amorphous InGaZnO4 of low density (5.53 g/cm³), O atom (bonded to 1 In and 2 Ga at 1.83 to 2.25 Å), defect-free, quenched sample 5 / DFT-r2SCAN (remark: such values missed their lab check; a learned potential made the glass) / ¹⁷O quadrupole coupling C_Q (eQV_zz/h): 5.09 MHz / asymmetry parameter of the nuclear quadrupole interaction: 0.82